Calculated properties

Task: estimate the rev-vdW-DF2 result for Cu3Au-type HfRh3 (remark: without LO-TO splitting).
Answer: highest Γ-point phonon frequency 205 cm^-1

Q: What does GGA-PBEsol give for Mg2CuO3 [P-3m1]?
A: The volume is 9.3 Å³/atom.

Q: What does GGA-PBEsol give for fluorite-type CoSi2 (+1.2% uniaxial strain along [111])?
A: The computed bandgap energy is 0.00 eV.

Q: What does HSE06 give for ScGe2SbS5 [P3m1]?
A: The computed bandgap energy is 1.07 eV.

Task: estimate the r²SCAN result for LaTaO4 [P2/c].
Answer: computed minimum vertical band gap 4.697 eV

Task: estimate the GGA-PBE result for Ga5AlP3As3 [Cm] (remark: doubtful: it includes the strain energy of another functional's geometry).
Answer: formation energy per atom -0.38 eV/atom

Q: What does r²SCAN+D3(BJ) give for monoclinic Li2SO4 (-2.25% uniaxial strain along [010], other dimensions held)?
A: The computed bandgap energy is 7.16 eV.

Task: estimate the GGA-PBEsol result for SiH4 [Cmcm].
Answer: D_calc 1.569 g/cc, avg. NN distance rNN 1.057 Å, lattice parameter a 3.702 Å, cell length b 9.328 Å, c-axis length 3.936 Å and Si-site bond length averaged over the 3 nearest neighbours 2.092 Å

Task: estimate the GGA-PBEsol result for In4GaAlP6 [P3m1].
Answer: D_calc 4.346 g/cc, avg. NN distance rNN 2.450 Å, lattice parameter a 4.045 Å, c-axis length 20.01 Å and d_avg (P site to first-shell neighbours) 2.483 Å

Task: estimate the r²SCAN result for LaTaN2O [Fmmm] (-1% uniaxial strain along [010]).
Answer: longest Ta bond length in the first coordination shell 2.074 Å and mean transverse strain ε_trans 0.231 %

Q: What does PW91 give for Ba2ScNbO6 [P4/mmm]?
A: The computed minimum vertical band gap is 0.589 eV.

Task: estimate the HSE06 result for Ge7Si [P3m1] (+3% biaxial strain in the (0001) plane, other dimensions held) (remark: doubtful: the step to a band edge, which was taken from another method's bands, may not hold here).
Answer: computed bandgap energy 0.00 eV

Task: estimate the PBE0 result for Sr2NiWO6 [Fm-3m] (on the lattice of Ba2NiWO6).
Answer: magnetic moment 0.20 μB/atom

Task: estimate the GGA-PBEsol result for rutile TiO2 [P4_2/mnm] (+0.75% biaxial strain in the (001) plane).
Answer: out-of-plane strain normal to (001) -0.469 %

Task: estimate the HSE06@PBE result for LiBiHf2O6 [C2/m] (+0.8% biaxial strain in the (001) plane).
Answer: computed bandgap energy 4.36 eV

Q: What does GGA-PBEsol give for IrCoAl2 [P4/mmm]?
A: The formation energy per atom is -0.78 eV/atom.